{"compound": "D019 Ti₃Al", "system": "+2.4% biaxial strain in the (10-10) plane", "method": "HISS", "energy relative to the unstrained cell [meV/atom]": 12.99, "mean in-plane stress, positive in tension [GPa]": 5.518}
{"compound": "monoclinic La₂YIn₃Se₆", "space_group": "No. 12", "method": "DFT-PBEsol", "transverse speed of sound in a polycrystal [km/s]": 1.940, "elastic Debye temperature [K]": 208.8}